Calculated properties

* FrLiMgSe2 [I-4m2, no. 119]: r2SCAN+rVV10 shifted to the HSE06 gap long-wavelength limit of the optical refractive index n_∞ 2.08, electronic dielectric constant 4.31, n(589 nm) 2.16, optical anisotropy Δn in the long-wavelength limit 0.012, birefringence at 589 nm 0.013, Abbe's number 18
* CuNpO4 [P21/c, no. 14]: r2SCAN shifted to the HSE06 gap long-wavelength limit of the optical refractive index n_∞ 2.32, electronic dielectric constant 5.38, n(589 nm) 2.44, optical anisotropy Δn in the long-wavelength limit 0.237, birefringence at 589 nm 0.265, Abbe's number 13
* FeTa3(PO4)6 [R3, no. 146]: r2SCAN+U shifted to the HSE06 gap long-wavelength limit of the optical refractive index n_∞ 1.72, electronic dielectric constant 2.97, n(589 nm) 1.76, optical anisotropy Δn in the long-wavelength limit 0.009, birefringence at 589 nm 0.010, Abbe's number 32
* Cs3BiF6 [P21/c, no. 14]: r2SCAN shifted to the HSE06 gap long-wavelength limit of the optical refractive index n_∞ 1.55, electronic dielectric constant 2.40, n(589 nm) 1.57, optical anisotropy Δn in the long-wavelength limit 0.004, birefringence at 589 nm 0.004, Abbe's number 49
* Lu3NbO7 [P-1]: r2SCAN shifted to the HSE06 gap long-wavelength limit of the optical refractive index n_∞ 2.07, electronic dielectric constant 4.31, n(589 nm) 2.12, optical anisotropy Δn in the long-wavelength limit 0.069, birefringence at 589 nm 0.076, Abbe's number 33
* BaAgSbSe3 [P21/m, no. 11]: r2SCAN+rVV10 shifted to the HSE06 gap long-wavelength limit of the optical refractive index n_∞ 3.13, electronic dielectric constant 9.83, n(589 nm) 3.77, optical anisotropy Δn in the long-wavelength limit 0.206, birefringence at 589 nm 0.465, direct absorption edge (α = 1 μm⁻¹) 1.53 eV
* Rb2Zn2Te2S [C2/m, no. 12]: r2SCAN+rVV10 shifted to the HSE06 gap long-wavelength limit of the optical refractive index n_∞ 2.30, electronic dielectric constant 5.31, n(589 nm) 2.48, optical anisotropy Δn in the long-wavelength limit 0.124, birefringence at 589 nm 0.197, direct absorption edge (α = 1 μm⁻¹) 2.70 eV
* C12H16N2O4S2 [P21, no. 4]: r2SCAN+rVV10 shifted to the HSE06 gap long-wavelength limit of the optical refractive index n_∞ 1.76, electronic dielectric constant 3.11, n(589 nm) 1.81, optical anisotropy Δn in the long-wavelength limit 0.233, birefringence at 589 nm 0.269, Abbe's number 22
* LiNpS2 [I41/amd]: r2SCAN shifted to the HSE06 gap long-wavelength limit of the optical refractive index n_∞ 2.93, electronic dielectric constant 8.59, n(589 nm) 2.24, optical anisotropy Δn in the long-wavelength limit 0.642, birefringence at 589 nm 1.047, direct absorption edge (α = 1 μm⁻¹) 1.06 eV
* GeSCl2 [Pnna, no. 52]: r2SCAN+rVV10 shifted to the HSE06 gap long-wavelength limit of the optical refractive index n_∞ 1.91, electronic dielectric constant 3.63, n(589 nm) 1.95, optical anisotropy Δn in the long-wavelength limit 0.042, birefringence at 589 nm 0.046, Abbe's number 28
* UO2At [Cmcm, no. 63]: r2SCAN+rVV10 shifted to the HSE06 gap long-wavelength limit of the optical refractive index n_∞ 2.58, electronic dielectric constant 6.66, n(589 nm) 3.14, optical anisotropy Δn in the long-wavelength limit 0.496, birefringence at 589 nm 1.243, direct absorption edge (α = 1 μm⁻¹) 1.74 eV
* PbPtO4 [C2/m, no. 12]: r2SCAN+rVV10 shifted to the HSE06 gap long-wavelength limit of the optical refractive index n_∞ 2.75, electronic dielectric constant 7.56, n(589 nm) 3.03, optical anisotropy Δn in the long-wavelength limit 0.736, birefringence at 589 nm 0.981, direct absorption edge (α = 1 μm⁻¹) 2.58 eV
* RbAgPdCl6 [P312, no. 149]: r2SCAN+rVV10 shifted to the HSE06 gap long-wavelength limit of the optical refractive index n_∞ 2.06, electronic dielectric constant 4.24, optical anisotropy Δn in the long-wavelength limit 0.198, birefringence at 589 nm 1.462, direct absorption edge (α = 1 μm⁻¹) 1.79 eV, calculated E_onset − E_g 0.08 eV
* K2Ni(CO3)(PO4) [P21/m, no. 11]: r2SCAN+U shifted to the HSE06 gap long-wavelength limit of the optical refractive index n_∞ 1.88, electronic dielectric constant 3.53, n(589 nm) 2.49, optical anisotropy Δn in the long-wavelength limit 0.485, birefringence at 589 nm 1.582, direct absorption edge (α = 1 μm⁻¹) 1.50 eV
* K2HfCl8 [C2/m, no. 12]: r2SCAN+rVV10 shifted to the HSE06 gap long-wavelength limit of the optical refractive index n_∞ 1.70, electronic dielectric constant 2.88, n(589 nm) 1.73, optical anisotropy Δn in the long-wavelength limit 0.240, birefringence at 589 nm 0.283, Abbe's number 25
* RbPrIn2Br6 [R3, no. 146]: r2SCAN+rVV10 shifted to the HSE06 gap long-wavelength limit of the optical refractive index n_∞ 1.97, electronic dielectric constant 3.88, n(589 nm) 2.06, optical anisotropy Δn in the long-wavelength limit 0.033, birefringence at 589 nm 0.042, Abbe's number 15
* LiAm(CO3)2 [C2/c, no. 15]: r2SCAN shifted to the HSE06 gap long-wavelength limit of the optical refractive index n_∞ 1.74, electronic dielectric constant 3.01, n(589 nm) 1.76, optical anisotropy Δn in the long-wavelength limit 0.165, birefringence at 589 nm 0.179, Abbe's number 36
* Na2Tb2ZrSe6 [C2/m, no. 12]: r2SCAN+rVV10 shifted to the HSE06 gap long-wavelength limit of the optical refractive index n_∞ 2.53, electronic dielectric constant 6.42, n(589 nm) 2.83, optical anisotropy Δn in the long-wavelength limit 0.244, birefringence at 589 nm 0.388, direct absorption edge (α = 1 μm⁻¹) 2.77 eV
* BeAsBr [Cmcm, no. 63]: r2SCAN+rVV10 shifted to the HSE06 gap long-wavelength limit of the optical refractive index n_∞ 2.32, electronic dielectric constant 5.38, n(589 nm) 2.43, optical anisotropy Δn in the long-wavelength limit 0.326, birefringence at 589 nm 0.379, direct absorption edge (α = 1 μm⁻¹) 3.75 eV
* CsGaThS4 [P21/m]: r2SCAN+rVV10 shifted to the HSE06 gap long-wavelength limit of the optical refractive index n_∞ 2.27, electronic dielectric constant 5.16, n(589 nm) 2.38, optical anisotropy Δn in the long-wavelength limit 0.099, birefringence at 589 nm 0.127, Abbe's number 16
* Bi14WO24 [P1, no. 1]: r2SCAN shifted to the HSE06 gap long-wavelength limit of the optical refractive index n_∞ 2.26, electronic dielectric constant 5.11, n(589 nm) 2.35, optical anisotropy Δn in the long-wavelength limit 0.013, birefringence at 589 nm 0.015, Abbe's number 19
* SbS8Cl3 [P-1, no. 2]: r2SCAN+rVV10 shifted to the HSE06 gap long-wavelength limit of the optical refractive index n_∞ 2.17, electronic dielectric constant 4.73, n(589 nm) 2.27, optical anisotropy Δn in the long-wavelength limit 0.289, birefringence at 589 nm 0.336, Abbe's number 16
* K5CuPoO2 [P4/mmm]: r2SCAN+rVV10 shifted to the HSE06 gap long-wavelength limit of the optical refractive index n_∞ 1.84, electronic dielectric constant 3.38, n(589 nm) 1.93, optical anisotropy Δn in the long-wavelength limit 0.051, birefringence at 589 nm 0.070, direct absorption edge (α = 1 μm⁻¹) 2.86 eV
* Al4SnS7 [Pc, no. 7]: r2SCAN shifted to the HSE06 gap long-wavelength limit of the optical refractive index n_∞ 2.25, electronic dielectric constant 5.06, n(589 nm) 2.35, optical anisotropy Δn in the long-wavelength limit 0.064, birefringence at 589 nm 0.087, Abbe's number 17
* Mg4W2O9 [C2/c]: r2SCAN+U shifted to the HSE06 gap long-wavelength limit of the optical refractive index n_∞ 2.05, electronic dielectric constant 4.22, n(589 nm) 2.14, optical anisotropy Δn in the long-wavelength limit 0.044, birefringence at 589 nm 0.133, direct absorption edge (α = 1 μm⁻¹) 1.91 eV
* Ca7SCl12 [R-3]: r2SCAN+rVV10 shifted to the HSE06 gap long-wavelength limit of the optical refractive index n_∞ 1.68, electronic dielectric constant 2.81, n(589 nm) 1.70, optical anisotropy Δn in the long-wavelength limit 0.008, birefringence at 589 nm 0.008, Abbe's number 41
* NaMnAsO4 [Pnma, no. 62]: r2SCAN+U shifted to the HSE06 gap long-wavelength limit of the optical refractive index n_∞ 1.73, electronic dielectric constant 2.99, n(589 nm) 1.75, optical anisotropy Δn in the long-wavelength limit 0.027, birefringence at 589 nm 0.026, Abbe's number 41
* SrSnOSe [Pnma, no. 62]: r2SCAN+rVV10 shifted to the HSE06 gap long-wavelength limit of the optical refractive index n_∞ 2.55, electronic dielectric constant 6.51, n(589 nm) 2.87, optical anisotropy Δn in the long-wavelength limit 0.252, birefringence at 589 nm 0.310, direct absorption edge (α = 1 μm⁻¹) 2.31 eV
* Rb2CaEuBi2 [P-4m2, no. 115]: r2SCAN+rVV10 shifted to the HSE06 gap long-wavelength limit of the optical refractive index n_∞ 2.45, electronic dielectric constant 5.99, n(589 nm) 2.71, optical anisotropy Δn in the long-wavelength limit 0.060, birefringence at 589 nm 0.140, direct absorption edge (α = 1 μm⁻¹) 1.54 eV
* Np(SeO3)2 [P21/c]: r2SCAN shifted to the HSE06 gap long-wavelength limit of the optical refractive index n_∞ 1.95, electronic dielectric constant 3.79, n(589 nm) 1.99, optical anisotropy Δn in the long-wavelength limit 0.083, birefringence at 589 nm 0.090, Abbe's number 29
* K2LaAcO4 [P2/m, no. 10]: r2SCAN shifted to the HSE06 gap long-wavelength limit of the optical refractive index n_∞ 1.83, electronic dielectric constant 3.35, n(589 nm) 1.86, optical anisotropy Δn in the long-wavelength limit 0.083, birefringence at 589 nm 0.091, Abbe's number 36
* MnAlCrO4 [Imma, no. 74]: r2SCAN+U shifted to the HSE06 gap long-wavelength limit of the optical refractive index n_∞ 1.96, electronic dielectric constant 3.84, n(589 nm) 2.00, optical anisotropy Δn in the long-wavelength limit 0.042, birefringence at 589 nm 0.046, Abbe's number 33